{"compound": "gaseous RuH4", "system": "name: ruthenium tetrahydride", "method": "B2GP-PLYP-D3(BJ)//ωB97X-D3(BJ)", "remark": "not checked against measurements", "vertical ionization energy [eV]": 8.80, "AIE (cation rearranges) [eV]": 8.02, "EA (vertical) [eV]": 0.26, "EA (adiabatic) [eV]": 0.66, "vertical detachment energy of the anion [eV]": 2.04}